Formula & System & Functional & Remark & Result \\
\hline
a-InGaZnO₄ with 6.9 surface OH sites per nm² & band of the rock of SiH2 bonded to N and O (one mode per cell) at the reacting site before the step O-H* + O-SiH2(NEt2)* → (O)2SiH2* + HNEt2 (earlier: SiH2(NEt2)2 binds at O-H and loses NEt2 as HNEt2), 1.2 nm² per periodic cell & DFT-PBEsol & such values missed their lab check in r2SCAN+rVV10; one small patch, and a learned potential made the glass & harm. freq. 671 cm⁻¹ \\
cubic boron arsenide & B-site Pt (Pt_B) & DFT-HSE06 & - & zero-phonon line (ZPL) for hole capture at q = -1 1.20 eV \\